Crystal & Symmetry & System & Functional & Remark & Result \\
\hline
hexagonal lanthanum oxide & P-3m1, No. 164 & Va_O–Si_La pair, charge +2, spin 1/2, on the O site with 6 La at a mean 2.73 Å, about Cs symmetry, nucleus: La with 6 O at 2.32 to 2.70 Å, 4.14 Å from the atom with the most spin, mean of 2 alike & hybrid DFT (HSE06) & the isotropic part lacks core polarization & smallest-magnitude principal value of the ¹³⁹La hyperfine tensor 91.0 MHz; intermediate-magnitude principal value of the ¹³⁹La hyperfine tensor 92.4 MHz; principal ¹³⁹La hyperfine coupling of largest magnitude 139 MHz \\
β-silicon nitride & - & H_i–Ti_Si pair, spin state with total moment 0 μB for defect charge +1 and 1 μB for defect charge 0, metastable form of the defect at charge 0 & hybrid DFT (HSE06) & such barriers missed their lab check, and real ones can be far lower & Marcus barrier height for electron trapping at the defect with charge +1 1.50 eV; hole capture barrier Eb (classical, CCD, initial charge state q = 0) 1.32 eV; Marcus barrier for hole capture in charge state 0 1.22 eV \\
interstitial C at the coincidence interface of Si-terminated CoSi2(111) with two sheets of graphene & - & 1 solute per 1.10 nm², 3:7 surface-cell coincidence, twist 10.9°, graphene strain 0.1% and 0.1% & r²SCAN+rVV10 & not checked against measurements; an idealized interface, with no sites tried inside the graphene; it's nearly two separate defects in one place; on the faces it's nearly two separate defects & free-surface segregation energy from its most stable form, which pushes one Co off its site into an interstice, in bulk CoSi2 (negative if bound) (solute on the graphene fracture surface) 4.32 eV \\
Al_Hf in the TiN(001)/m-HfO2(010)/TiN(001) stack with 7.5 excess O per nm² & - & 7-fold O-coordinated site in m-HfO2, 5.8 Å from the electrode's outermost plane at interface 1, 9.4×10¹³ cm⁻² & LAK & one site in one model; not checked against measurements & E_f(EF = electrode Fermi level) vs. fcc Al and hcp Hf 1.93 eV \\
H interstitial in amorphous In-Sn-O (In:Sn = 5:1) & - & site mean & hybrid DFT (HSE06) & a learned potential made the glass; not checked against measurements; in r2SCAN it would probably ionise first at most sites; a larger cell would probably lower r2SCAN's barrier at some sites & easiest single-hop barrier for hydrogen migration among the metal cations, charge state -1 0.83 eV \\
h-boron nitride & - & Be_B–B_N pair, at the measured lattice, charge 0, spin 1/2, about Cs symmetry, nucleus: N with 3 B at 1.41 to 1.46 Å, 2.66 Å from the atom with the most spin, mean of 2 alike & hybrid DFT (HSE06) & - & ¹⁴N isotropic hyperfine coupling constant 0.84 MHz; nitrogen-14 anisotropic hyperfine parameter (A∥ − a)/2 1.63 MHz; integrated spin magnetization in the atom's Voronoi volume 0.029 electrons; s-orbital spin population in the atom's PAW sphere 0.001 electrons; Np↑ − Np↓ in the atom's PAW sphere 0.020 electrons \\
amorphous ternary oxide containing gallium and zinc in a mole ratio of 2 to 1 & - & O atom (bonded to 2 Ga and 2 Zn; 3.29 Å from the defect) at an O vacancy holding two H (charge +2; as one H on metal and a hydroxyl; the missing O was bonded to 2 Ga and 2 Zn; nearest metals Ga at 1.7 Å, Ga at 2.3 Å, Zn at 2.4 Å, Zn at 2.5 Å and Ga at 3.5 Å) & DFT (r2SCAN) & not checked against measurements; a learned potential made the glass; without the cell's charged background, about 0.2 eV higher per unit of positive charge; with the core hole its sign may differ & initial-state contribution to the O 1s binding energy shift from the average over O atoms in the defect-free film 0.28 eV; change in the atom's initial-state O 1s binding energy on introducing the defect 0.23 eV \\
baddeleyite-type hafnium oxide & - & Ta_Hf–Mg_Hf pair, charge 0, spin 1/2, about C1 symmetry, nucleus: Hf with 7 O at 2.03 to 2.21 Å, 2.17 Å from the atom with the most spin & hybrid DFT (HSE06) & this charge is never the stable one & integrated spin magnetization in the atom's Voronoi volume -0.012 electrons; s-orbital spin population in the atom's PAW sphere -0.001 electrons; Np↑ − Np↓ in the atom's PAW sphere -0.001 electrons; d-orbital spin population in the atom's PAW sphere -0.012 electrons \\
gallium arsenide & - & Au_i center, +1 charge state, 1 × 10²⁰ defects per cm³, excluding phonon scattering by free carriers & HSE06 (partly with r²SCAN force constants) + T-matrix and Boltzmann transport & the same calculation in r2SCAN missed its lab check on dopants that give free carriers; the defect's scattering is probably a little low; rough, as an atom is too loosely held to be harmonic & κL (300 K, massless defect, IFC perturbation only) 21.2 W/(m·K) \\
near-interface C dangling bond with three Si neighbours in SiO2 on the polar 4H-SiC surfaces & - & 0.8 Å into the 4H-SiC from interface 2, the C face, (000-1), of 4H-SiC against SiO2, total charge 0, reaction: C-F → bare C + F in a nearby bond & r²SCAN + transition-state theory with a kT/h prefactor & one path at one site in one model; a lower spin state wasn't relaxed; not checked against measurements & log10 of the forward rate in s⁻¹ at 125 °C -44.8; log10 of the forward rate in s⁻¹ at 400 °C -21.0 \\
HCOOH(ads) → HCOO(ads) + H(ads) on Me-amd-precovered (2.5 nm⁻²) Ir(111) & - & 1.61 nm² cell, Me-amd: N,N'-dimethylacetamidinate & optB88-vdW//rev-vdW-DF2 & the same calculation in rev-vdW-DF2 missed its lab check on clean surfaces' barriers; the barrier may be too high, as the path starts above the reactants' lowest state; any barrier to entering the layer is left out & Ea,app (from the gas-phase reactant) -0.54 eV \\
TiO2(101) (anatase, clean surface) & - & Xe atom (no bond to the surface) of reacted XeF2 (split into Xe (with no bond to the surface) and 2 × F (on Ti)), adsorbed at an areal density of 0.86/nm² & PBEsol ΔSCF on r²SCAN+rVV10 geometries & its lab check passed, but had no case like this; other products may be lower & Xe 3d5/2 core ionization energy (relative to the vacuum level of the surface with no adsorbate, calibrated using one experimental peak) 674.81 eV \\
beta-gallium oxide & - & Co_Ga center, Ga site type: 6 × O at mean 2.00 Å, spin polarization 2 μB at q = 0 and 3 μB at q = -1, metastable minimum used for q = 0 & DFT (r2SCAN) & a lower electronic state was found; this method missed its lab check & (0/−) defect level above the top of the valence band 1.81 eV; (0/−) defect level below the bottom of the conduction band 1.21 eV \\
amorphous SiO2 film on a β-Ga2O3(001) substrate & - & O atom (bonded to 1 Si at 1.64 Å and 2 Ga at 1.94 to 1.96 Å; 0.6 Å into the β-Ga2O3 from the interface) in a stack & HSE06 ΔSCF & atoms' shifts narrowly missed their lab check; one small model of the interface & ΔEB(O 1s) relative to the average inside β-Ga2O3 0.34 eV \\
non-crystalline In–Ga–Zn oxide with [In]:[Ga]:[Zn] = 2:3:1 & - & O atom (neighbours Ga at 1.96 Å (which has 5 O), Zn at 2.06 Å (5 O), In at 2.11 Å (5 O), In at 2.32 Å (5 O); 2.42 Å from the defect) at an O vacancy (charge +2; the missing O was bonded to 2 In, 1 Ga and 1 Zn; nearest metals In at 2.1 Å, Ga at 2.2 Å, In at 2.3 Å, Zn at 2.6 Å and In at 3.2 Å) & LAK with a full core hole on r²SCAN geometries & such values missed their lab check; a learned potential made the glass & O K-edge XAS onset shift vs. the same atom in the defect-free structure -0.12 eV; change in oxygen K-edge X-ray absorption centroid energy from that of the same atom without the defect -0.30 eV \\
alpha-alumina & - & Ta_Al center, neutral defect with 2 unpaired electrons, concentration 1 × 10²⁰ cm⁻³, T = 300 K, RTA & r²SCAN + T-matrix and Boltzmann transport & this method missed its lab check; leaves out scattering by the defect's spin or reorientation; may not be converged in the phonon mesh & upper cutoff frequency for 50% of the cumulative phonon thermal conductivity 5.5 THz; cutoff phonon mean free path for 50% accumulation of κ_lat 23 nm \\
silicon & - & Si_i–Bi_Si pair, spin state with total moment 1 μB for defect charge +2 and 0 μB for defect charge +1, metastable form of the defect at charge +1 & hybrid DFT (HSE06) & one charge is never the lowest (negative U); it has rearranged away from the named sites; the pair isn't bound at some charges & (2+/+) defect level above the top of the valence band 0.45 eV; (2+/+) defect level below the bottom of the conduction band 0.69 eV \\
t-PbZr0.5Ti0.5O3(001) (space group P4mm) between Ni-terminated NiAl(001) electrodes in short circuit & - & 16 cation planes thick, ending in (Zr,Ti)O2 below and PbO above, ordered alloy, CsCl-type NiAl strained to fit the film, abrupt single-domain model & r²SCAN+rVV10 & not checked against measurements & min. principal electrode strain for lattice matching to the film (tensile > 0) -1.3 %; higher principal misfit strain in the electrode fitted to the film (+ tensile, − compressive) -1.3 % \\
GaP & F-43m & in shear on (111) along [1-10], other stresses relaxed & DFT (r2SCAN) & - & length of the most stretched Ga–P bond at 0% shear strain 2.361 Å; length of the most stretched Ga–P bond at 1.4% shear strain 2.361 Å; length of the most stretched Ga–P bond at 3.5% shear strain 2.362 Å; length of the most stretched Ga–P bond at 7% shear strain 2.366 Å; length of the most stretched Ga–P bond at 10.5% shear strain 2.372 Å; length of the most stretched Ga–P bond at 14% shear strain 2.381 Å \\
H-saturated Ge(110) (one H bonded to each top Ge atom) after 1.5 HCl per nm² have been adsorbed & - & 1.36 nm² surface cell & r²SCAN+rVV10 & a rebuilt layer, which a real surface needn't reach & Q_Bader (mean) of added Cl bound to 1 Ge -0.58 e; mean Cl-Ge bond length for added Cl bonded to 1 Ge 2.209 Å \\
oxygen vacancy near the a-Al2O3/a-SiO2 interface & - & site in the amorphous SiO2 film, 4.7 Å off interface 1, CN = 2 (Si) & hybrid DFT (HSE06) & one site in one model; a metastable level; the carrier is trapped on other atoms nearby; its rebonding leaves an atom further out short of a bond; this method missed its lab check & mass-weighted displacement ΔQ between charge states +2 and +1 3.3 amu^½ Å \\
GeSe in the amorphous state & - & one H2 molecule, diffusion bottleneck in a single cell, its center 2.11 Å from the closest atom of the guest-free glass, closest contact d(H–Se) = 2.54 Å & r²SCAN+rVV10 & a learned potential made the glass & diffusion jump length λ 4.8 Å; maximum net host-atom displacement Δr_max for the jump 0.3 Å; migration energy Em for that individual jump from its shallower side, computed with coarser settings 0.22 eV; hopping barrier for that one jump from its deeper minimum, using coarser settings 0.50 eV \\
amorphous ternary oxide containing indium and gallium in a mole ratio of 3 to 1 & - & O atom (bonded to 1 In and 2 Ga at 1.88 to 2.23 Å), defect-free, melt-quenched sample 5 & HSE06 on r²SCAN geometries & such values missed their lab check; a learned potential made the glass & ¹⁷O NMR quadrupolar coupling parameter C_Q 4.82 MHz \\
amorphous ternary oxide containing indium and zinc in a mole ratio of 1 to 2 & - & Zn atom (bonded to 4 O; 3.19 Å from the defect) at an O vacancy with one H 2.5 Å away (charge -1; as H on metal; the missing O was bonded to 1 In and 3 Zn; the metals nearest to the vacant site are In at 1.6 Å, Zn at 1.8 Å, Zn at 1.8 Å, Zn at 2.1 Å and In at 3.4 Å) & LAK on r²SCAN geometries & such values missed their lab check; a learned potential made the glass; it may ionize in a larger cell; metals trap two of the electrons, and in HSE06 such forms are almost never as stable as charge +1 & C_Q(⁶⁷Zn) 22.1 MHz \\
near-interface N_Si in the Si4O5N2/Si(001) system & - & distance from interface 1 into the Si: 7.3 Å & DFT (r2SCAN) & one site in one model; the same calculation in HSE06 missed its lab check & (0/-1) charge transition level above the Si VBM 0.67 eV \\
ZnF2(110) & - & ligand transfer F* + Hacac → acac* + HF, which hands acac to a top Zn atom (originally bonded to 5 F), 1.65 nm² cell & ωB97M-V//r²SCAN+rVV10 & r2SCAN+rVV10 missed its lab check on barriers; a lower path may exist & reaction barrier with respect to the adsorbed reactant 0.95 eV; transition-state energy relative to the separated reactants -0.79 eV; transition-state energy relative to the adsorbed products 0.03 eV \\
c-indium oxide & - & O_i–Ga_In pair, charge +1, spin 1/2, on the In site with 6 O at a mean 2.19 Å, about C1 symmetry, nucleus: In with 5 O at 2.07 to 2.20 Å, 2.96 Å from the atom with the most spin & hybrid DFT (HSE06) & - & e²Qq/h of ¹¹⁵In -141 MHz; η 0.82; integrated spin magnetization in the atom's Voronoi volume 0.002 electrons; d-orbital spin population in the atom's PAW sphere 0.003 electrons \\
Al(CH3CH(CH2)CH3)2(CH2CHCH2)* ⟶ Al(CH3CH(CH2)CH3)(CH2CHCH2)* + CH3CH(CH2)CH3* over Al-terminated Ni2Al3(10-11) & - & - & rev-vdW-DF2 & this method missed its lab check; the barrier may be too low, as DFT didn't follow the whole path & activation energy from the adsorbed reactant 0.33 eV; Ea,app (from the gas-phase reactant) -2.11 eV \\
*CH3CH2OH → *CH2CH2OH + *H on Mo(110) predosed with iodine to 5.3 atoms nm⁻² & - & surface cell area 1.12 nm² & rev-vdW-DF2 & this method missed its lab check on clean surfaces' barriers; the barrier may be too high, as the path starts above the reactants' lowest state & activation barrier for the back reaction starting from separately adsorbed products 1.02 eV; Ea,app (from the gas-phase reactant) 0.37 eV; coverage-induced shift of the transition-state energy from its clean-surface value, both relative to the gas phase 0.66 eV \\
α-Ga2O3 (R-3c) doped with Ta on 6.25% of the Ga sites (2.6×10²¹ cm⁻³) & - & without spin-orbit coupling, periodic arrangement of neutral dopant atoms, undoped bulk r2SCAN cell dimensions & HSE06 on r²SCAN geometries & not checked against measurements; dopant states pin the Fermi level, so the carrier count is an estimate & mag. moment/dopant 1.93 μ_B; magnetisation projected onto the Ta atom 1.36 μ_B; spin magnetic moment on the atoms coordinating Ta 0.02 μ_B \\
initially clean Al(111) with 4.8 H atoms added per nm² & - & recoil ejection of AlH from the surface, AlH pushed outward along the surface normal as a whole, 3 Al-Al and 2 Al-H bonds to the substrate, Al 1.49 Å under the highest atom, 0.83 nm² surface cell, 0 K & r²SCAN molecular dynamics & not checked against measurements & kinetic energy left in the outward centre-of-mass motion of AlH3 once free of the surface, estimated for a recoil of 1.689 eV 0.01 eV; kinetic energy left in the outward centre-of-mass motion of AlH3 once free of the surface, estimated for a recoil of 1.743 eV 0.08 eV; kinetic energy left in the outward centre-of-mass motion of AlH3 once free of the surface, estimated for a recoil of 1.858 eV 0.16 eV; kinetic energy left in the outward centre-of-mass motion of AlH3 once free of the surface, estimated for a recoil of 2.044 eV 0.25 eV; kinetic energy left in the outward centre-of-mass motion of AlH3 once free of the surface, estimated for a recoil of 3.406 eV 1.71 eV; kinetic energy left in the outward centre-of-mass motion of AlH3 once free of the surface, estimated for a recoil of 5.677 eV 3.79 eV \\
the gas-phase ion-pair formation e⁻ + NbF5(NHMe2) → NbF5⁻ + HNMe2⁺ + e⁻ & - & - & B2GP-PLYP-D3(BJ)//ωB97X-D3(BJ) & not checked against measurements & thermochemical threshold Eth(0 K) 7.77 eV \\